Simulation summary

Formula; Space group; Case; Theory; Result; expt.
fcc Ti(110) surface; -; 11.5-Å-thick slab; MEAM (force field); surface energy 2.59 J/m²; Ti (phase not stated): mean surface energy 1.69 J/m² (solid-vapor, at the melting point)
Al3N2As; Cm, monoclinic; -; GGA-PBE; density of states within about 0.4 eV of the Fermi level 0.138 states/eV per atom; -
K2InAl; I-4m2, tetragonal; -; GGA-PBEsol; volume 28.7 Å³ per atom; -
TaNbN2; C2, monoclinic; -; LDA; volume 10.5 Å³ per atom; -
Bi3SbTe6; Cm, monoclinic; two-dimensional crystal, 1-layer-thick film; rev-vdW-DF2; electron affinity 4.54 eV; -
TiV3O8; Cmmm, orthorhombic; Cl substitutional on O (site 1 of 3), substituted fraction x = 1/16; GGA-PBE; "density of states within about 0.4 eV of the Fermi level 0.421 states/eV per atom; spin polarisation near the Fermi level 84.02 %; net spin moment of the cell 6.997 μB; largest spin moment on one atom 0.990 μB"; -
SnCuO2; Cm, monoclinic; -; LDA; volume 13.7 Å³ per atom; -
TiZr3SSe7; P3m1, trigonal; neutral vacancy on the Se sublattice (site 1 of 7), 36-atom simulation cell, with respect to the elemental phases; PBE+D3(BJ); defect formation energy 3.09 eV; -
AlTaO4; C2/m; (100) surface, 17.4 Å film; HSE06@PBE; theoretical band gap 5.72 eV; -
tetragonal BaFe2As2; -; -; GGA-PBEsol; density of states within about 0.2 eV of the Fermi level 0.663 states/eV per atom; -
In(10-11) surface; R-3m, rhombohedral; 14.4-Å-thick slab; GGA-PBE; "mean distance to the nearest neighbour 3.263 Å; distance between the film's outermost nuclei 11.38 Å; shortest distance between two atoms 3.263 Å"; -
AlBAs2(11-20) surface; R3m, rhombohedral; 5.5-Å-thick slab; GGA-PBE; electron affinity 3.85 eV; -